| compound | space group | case | functional | result |
|---|---|---|---|---|
| tetragonal Zr-V-Ga compound ZrV₂Ga₄ | No. 139 | - | DFT (PBEsol) | energy of formation -0.46 eV/atom |
| tetragonal Zr-In-Zn compound Zr₂InZn | No. 123 | - | r2SCAN meta-GGA | volume 20.1 Å³/atom |
| Ca2ScAg3 | P4/mmm | - | HSE06 hybrid DFT | lowest optical phonon at the zone centre (negative if imaginary) 55.76 cm⁻¹ |
| tetragonal magnesium mercury zinc selenide Mg₂HgZnSe₄ | No. 121 | - | r2SCAN meta-GGA | lowest optical phonon at the zone centre (negative if imaginary) 40.66 cm⁻¹ |
| orthorhombic Nb-Ru-Pd-Cu compound NbRuPdCu | No. 47 | - | HSE06 hybrid DFT | bulk modulus 226 GPa |
| orthorhombic W-Ni compound WNi₂ | No. 71 | - | vdW-DF-cx | density of states within about 0.2 eV of the Fermi level 0.613 states/eV per atom; mean Fermi velocity 4.103 10⁵ m/s |
| orthorhombic Mg-Y compound Mg₅Y | No. 65 | applied [001]–[100] shear of +2.4% | MEAM (force field) | energy relative to the unstrained cell 1.079 meV/atom; shear stress 0.597 GPa |
| rhombohedral lutetium zirconium nitride LuZrN₂ | No. 166 | - | optB86b-vdW | energy of formation -2.04 eV/atom |